Simulation summary

bare W(110), reaction Hf(NMe2)4 → C8H23HfN4* + H* (by C-H scission; Hf(NMe2)4 = tetrakis(dimethylamido)hafnium) at a full inhibitor layer of imidazole (bound by imidazole → C3H3N2* + ½ H2; 6.1 per nm²), less one molecule per cell,, 1.48 nm² cell, gas at 10 Pa by transition-state theory on rev-vdW-DF2//r2SCAN+rVV10 (remark: not checked against measurements; the inhibitors move aside, over an unknown barrier; with estimated vibrations) → log k (base 10, k in s⁻¹) for the surface reaction from the adsorbed state at 250 °C -8.6
Si0.5Ge0.5(100) whose mixed Si-Ge dimers bear OH on Si and H on Ge, on alternating sides of the row, reaction Ge-H* + MoCl5 → Ge-MoCl4* + HCl at a full inhibitor layer of (dimethylamino)trimethylsilane (bound by SiMe3(NMe2) + H* → SiC3H9* + C2H7N; 3.3 per nm²), less one molecule per cell,, 1.22 nm² cell, gas at 10 Pa by transition-state theory on optB88-vdW//r2SCAN+rVV10 (remark: not checked against measurements; an electron may have moved between the precursor and the surface; from a constrained structure, not a true saddle; one random arrangement of the alloy; with estimated vibrations) → log k (base 10, k in s⁻¹) for the surface reaction from the adsorbed state at 400 °C -1.3